Relaxed structures from a DFT study of the reaction Cu(P(CH3)3)(acac)* → Cu(acac)* + P(CH3)3* on Al-terminated θ-CuAl2(001) precovered with 2.7 CH3CH(CH2)CH3 per nm²

They can include metastable forms and reference structures, such as a clean host or a free molecule. Learned potentials proposed many of the starting structures, and made any amorphous part.

A slab (Al80C20Cu30H45), relaxed in rev-vdW-DF2 with the first 60 atoms held:
175
Lattice="13.5152 0 0 0 13.5152 0 0 0 25" pbc="T T F"
Al 2.275 0.068 6
Al 5.474 0.428 6
Al 13.447 2.275 6
Al 3.131 2.635 6
Al 7.681 2.771 6
Al 10.88 3.131 6
Al 5.338 4.978 6
Al 8.537 5.338 6
Al 13.087 5.474 6
Al 2.771 5.834 6
Al 10.744 7.681 6
Al 0.428 8.041 6
Al 4.978 8.177 6
Al 8.177 8.537 6
Al 2.635 10.384 6
Al 5.834 10.744 6
Al 10.384 10.88 6
Al 0.068 11.24 6
Al 8.041 13.087 6
Al 11.24 13.447 6
Cu 0 0 7.218
Cu 9.461 1.352 7.218
Cu 5.406 2.703 7.218
Cu 1.352 4.055 7.218
Cu 10.812 5.406 7.218
Cu 6.758 6.758 7.218
Cu 2.703 8.109 7.218
Cu 12.164 9.461 7.218
Cu 8.109 10.812 7.218
Cu 4.055 12.164 7.218
Al 3.987 0.924 8.435
Al 7.186 1.284 8.435
Al 11.736 1.419 8.435
Al 1.419 1.779 8.435
Al 9.393 3.627 8.435
Al 12.591 3.987 8.435
Al 3.627 4.122 8.435
Al 6.826 4.482 8.435
Al 1.284 6.33 8.435
Al 4.482 6.69 8.435
Al 9.033 6.826 8.435
Al 12.232 7.186 8.435
Al 6.69 9.033 8.435
Al 9.889 9.393 8.435
Al 0.924 9.529 8.435
Al 4.122 9.889 8.435
Al 12.096 11.736 8.435
Al 1.779 12.096 8.435
Al 6.33 12.232 8.435
Al 9.529 12.591 8.435
Cu 0 0 9.653
Cu 9.461 1.352 9.653
Cu 5.406 2.703 9.653
Cu 1.352 4.055 9.653
Cu 10.812 5.406 9.653
Cu 6.758 6.758 9.653
Cu 2.703 8.109 9.653
Cu 12.164 9.461 9.653
Cu 8.109 10.812 9.653
Cu 4.055 12.164 9.653
Al 5.472 0.413 10.777
Al 13.427 2.279 10.795
Al 7.663 2.8 10.829
Al 10.901 3.129 10.79
Al 5.302 4.982 10.761
Al 8.542 5.37 10.827
Al 13.094 5.488 10.808
Al 2.786 5.804 10.79
Al 0.42 8.042 10.841
Al 4.999 8.22 10.822
Al 2.631 10.408 10.777
Al 0.111 11.236 10.772
Al 7.987 13.081 10.761
Al 11.228 13.387 10.772
Al 2.288 0.043 10.87
Al 3.142 2.645 10.882
Al 10.701 7.69 10.876
Al 8.219 8.527 10.86
Al 5.857 10.805 10.912
Al 10.363 10.817 10.856
Cu 9.425 1.36 12.101
Cu 5.377 2.708 12.14
Cu 1.379 4.044 12.129
Cu 10.791 5.416 12.124
Cu 6.774 6.776 12.13
Cu 2.706 8.088 12.112
Cu 0.031 13.513 12.119
Cu 12.146 9.45 12.164
Cu 8.117 10.805 12.169
Cu 4.046 12.154 12.158
Al 7.076 1.015 12.972
Al 1.498 1.756 13.014
Al 9.302 3.6 13.03
Al 4.409 6.447 12.983
Al 1.029 9.758 12.971
Al 12.12 11.799 13.038
Al 9.578 12.649 13.011
Al 4.017 0.896 13.104
Al 11.724 1.456 13.06
Al 12.583 3.946 13.078
Al 6.761 4.474 13.069
Al 1.295 6.303 13.105
Al 12.33 7.134 13.054
Al 6.6 9.042 13.059
Al 4.099 9.867 13.085
Al 8.853 6.328 13.456
Al 10.083 9.965 13.539
Al 1.859 12.39 13.548
Al 3.553 3.89 13.556
Al 6.243 11.971 13.562
H 0.353 1.098 15.377
C 9.251 6.451 15.418
H 6.589 7.361 15.425
H 5.975 3.364 15.5
C 3.179 3.732 15.539
H 10.053 5.695 15.527
H 12.298 8.527 15.479
C 10.001 10.1 15.55
H 8.357 13.402 15.525
H 2.129 3.391 15.625
C 6.089 11.798 15.573
C 1.756 12.161 15.555
H 9.725 7.415 15.661
H 9.354 10.986 15.682
H 11.959 11.015 15.679
H 0.888 11.482 15.696
H 5.904 0.426 15.829
H 2.644 11.539 15.788
H 5.053 11.458 15.759
H 3.181 4.78 15.904
H 6.746 10.984 15.935
H 9.448 9.266 16.012
H 4.093 1.851 16.063
H 7.642 5.201 16.109
C 11.334 10.319 16.285
H 2.522 0.458 16.43
C 0.381 0.62 16.372
C 8.122 6.15 16.414
C 7.047 7.239 16.422
C 6.359 13.085 16.373
C 4.068 2.888 16.46
C 5.504 3.407 16.498
C 12.123 9.021 16.451
C 7.855 13.367 16.509
H 12.999 13.496 16.45
C 1.651 13.306 16.569
H 7.474 8.213 16.718
H 5.522 4.457 16.835
H 13.106 9.204 16.911
H 8.043 0.816 17.009
H 0.294 1.418 17.127
H 6.238 7.002 17.131
H 11.574 8.31 17.091
H 8.339 12.574 17.103
H 6.135 2.82 17.185
H 10.64 11.977 17.532
C 11.114 10.99 17.646
H 4.62 12.916 17.683
H 9.433 5.142 17.845
C 8.683 5.947 17.828
C 5.711 13.029 17.761
H 2.457 2.46 17.878
C 3.492 2.833 17.881
C 1.69 12.761 18.003
H 9.171 6.869 18.185
H 12.066 11.129 18.183
H 0.808 12.126 18.191
H 2.585 12.144 18.176
H 5.918 0.427 18.342
H 3.481 3.844 18.322
H 10.456 10.369 18.277
H 6.1 12.169 18.331
H 4.09 2.182 18.537
H 7.885 5.688 18.542
H 1.686 0.058 18.747
